Calculated properties

Q: What does DFT (r2SCAN) give for a N interstitial adjacent to a N substitutional on C in 4H-silicon carbide (P6_3mc) (4H polytype, charge +1, Cs symmetry, local vibrational mode: the 3rd highest of 5, mostly of atoms other than the defect's N and N)?
A: The kinetic energy fraction of the mode localized on a C neighbor at 1.39 Å from the defect N is 0.77, the squared amplitude of the normalized mass-weighted eigenvector on a nearby Si atom (larger value of 2 such atoms) is 0.10 and the normalised kinetic energy distribution (KED) weight of the Si atom contributing less to the mode out of 2 nearby is 0.10.

Task: estimate the DFT (r2SCAN) result for a N self-interstitial adjacent to a B substitutional on Ga in alpha-gallium(III) nitride (charge +2, Cs symmetry, local vibrational mode: the 6th highest of 11, mostly of atoms other than the defect's N and B, in a phonon gap).
Answer: mode localization by kinetic energy fraction on the more strongly participating of 2 N neighbors 1.40 Å from the defect's N 0.22, normalized kinetic energy distribution (KED) weight in the mode for a neighboring N atom 1.47 Å away from the defect's B 0.21, mode localization by kinetic energy fraction on the more weakly participating of 2 N neighbors 1.40 Å from the defect's N 0.16 and normalized kinetic energy distribution (KED) weight in the mode for a neighboring N atom 1.46 Å away from the defect's B 0.03

Task: estimate the DFT (r2SCAN) result for a N substitutional on O adjacent to an Al substitutional on Y in cubic yttria (Ia-3) (charge +4, C1 symmetry, local vibrational mode: the 5th highest of 6, mainly a stretch of O-Al).
Answer: normalized kinetic energy distribution (KED) weight in the mode for a neighboring O atom 1.77 Å away from the defect's Al 0.63, mode kinetic energy fraction on the defect Al 0.24, normalized kinetic energy distribution (KED) weight in the mode for a neighboring O atom 1.75 Å away from the defect's Al 0.04, normalized kinetic energy distribution (KED) weight in the mode for a neighboring O atom 1.73 Å away from the defect's Al 0.03 and displacement angle θ relative to ⟨111⟩ (defect Al) 11 degrees

Q: What does DFT (r2SCAN) give for Mg on In's site next to Si on In's site in zinc-blende InP (F-43m) (charge 0, Cs symmetry, local vibrational mode: the 12th highest of 12 found about its light atoms, in a phonon gap) (remark: further local modes may be missing)?
A: The mode kinetic energy fraction on the defect Mg is 0.27, the kinetic energy fraction of the mode localized on a P neighbor at 2.54 Å from the defect Mg is 0.08, the mode kinetic energy fraction on the defect Si is 0.08, the higher of the kinetic energy distribution (KED) fractions for the 2 phosphorus atoms 2.51 Å from the defect's magnesium is 0.06, the kinetic energy fraction of the mode localized on a P neighbor at 2.31 Å from the defect Si is 0.05 and the kinetic energy fraction of the mode localized on a P neighbor at 2.32 Å from the defect Si is 0.03.

Q: What does DFT (r2SCAN) give for a H interstitial adjacent to a Nb substitutional on W in 2H-tungsten disulphide (2H polytype, at the measured lattice, charge 0, C2v symmetry, local vibrational mode: the 3rd highest of 5)?
A: The mode kinetic energy fraction on the defect H is 0.96 and the vibration angle of the defect's H atom with respect to the c-axis is 0 degrees.

Q: What does DFT (r2SCAN) give for an Al substitutional on Zn adjacent to an Ag substitutional on Zn in zincite (zinc(II) oxide) (charge 0, C1 symmetry, local vibrational mode: the 3rd highest of 8)?
A: The mode kinetic energy fraction on the defect Al is 0.36, the normalized kinetic energy distribution (KED) weight in the mode for a neighboring O atom 1.80 Å away from the defect's Al is 0.26, the kinetic energy distribution (KED) fraction for the more strongly contributing of 2 O atoms located 1.79 Å from the defect Al is 0.17, the fraction of the mode's kinetic energy on an O atom 1.79 Å from the defect's Al (smaller fraction of 2 such atoms) is 0.13 and the vibration angle of the defect's Al atom with respect to the c-axis is 25 degrees.

Task: estimate the DFT (r2SCAN) result for a H interstitial adjacent to a N substitutional on O in α-stannous oxide (P4/nmm) (charge 0, C1 but nearly Cs symmetry, local vibrational mode: the 3rd highest of 4, a bend or wag of H across its bond to N).
Answer: mode kinetic energy fraction on the defect H 0.51, mode kinetic energy fraction on the defect N 0.43 and vibration angle of the defect's H atom with respect to the c-axis 89 degrees

Task: estimate the DFT (r2SCAN) result for a H interstitial adjacent to an O substitutional on S in 2H-molybdenum disulphide (P6_3/mmc) (2H polytype, at the measured lattice, charge 0, Cs symmetry, local vibrational mode: the 2nd highest of 4, a bend or wag of H across its bond to O).
Answer: mode kinetic energy fraction on the defect H 0.87, mode kinetic energy fraction on the defect O 0.13 and vibration angle of the defect's H atom with respect to the c-axis 90 degrees

Task: estimate the DFT (r2SCAN) result for an O self-interstitial adjacent to a Ge substitutional on La in hexagonal lanthana (charge -1, C1 but nearly Cs symmetry, local vibrational mode: the highest of 5, mainly a stretch of Ge-O) (remark: the structure may be metastable in r2SCAN; the structure changed as it relaxed).
Answer: mode kinetic energy fraction on the defect O 0.82, kinetic energy fraction of the mode localized on a Ge neighbor at 1.74 Å from the defect O 0.09, fractional contribution to the kinetic energy of the mode from one oxygen atom located 2.48 Å from the defect oxygen 0.03, fractional contribution to the kinetic energy of the mode from one oxygen atom located 2.81 Å from the defect oxygen 0.02 and vibration angle of the defect's O atom with respect to the c-axis 2 degrees

Q: What does DFT (r2SCAN) give for a Sn substitutional on Si adjacent to an Al substitutional on Si in quartz (silicon dioxide) (P3_221) (charge 0, C1 symmetry, local vibrational mode: the only one, mostly of atoms other than the defect's Al, in a phonon gap)?
A: The normalized kinetic energy distribution (KED) weight in the mode for a neighboring O atom 1.74 Å away from the defect's Al is 0.64, the kinetic energy distribution (KED) fraction for one silicon atom in the vicinity of the defect is 0.19 and the mode kinetic energy fraction on the defect Al is 0.07.

Q: What does DFT (r2SCAN) give for an O substitutional on As adjacent to antisite Ga on the As sublattice in zinc-blende gallium(III) arsenide (charge -1, Cs symmetry, local vibrational mode: the 2nd highest of 2 found about its light atoms)?
A: The mode kinetic energy fraction on the defect O is 0.92, the higher of the kinetic energy distribution (KED) fractions for the 2 gallium atoms 2.03 Å from the defect's oxygen is 0.02, the fraction of the mode's kinetic energy on a Ga atom 2.03 Å from the defect's O atom (smaller fraction of 2 such atoms) is 0.02 and the displacement angle θ relative to ⟨110⟩ (defect O) is 0 degrees.